Calculated properties

aqueous [Mn(C2H7NO)(OH)(H2O)3]⁺, octahedral, sextet, ligand bound by 1 alcohol OH and 1 amine N, protonated at coordinated alcohol O; ligand, in any protonation state: ethanolamine; ωB97M-V/SMD//B3LYP-D4 with no outer waters; net atomic charge of manganese from intrinsic atomic orbitals 1.42 e; intrinsic atomic orbital charge on the ethanolamine ligand 0.18 e; mean IAO charge of the aqua ligands 0.07 e; hydroxo ligand charge q(OH) from IAO population analysis -0.80 e; IAO charge on the most positive H 0.429 e; Nα − Nβ on Mn 4.79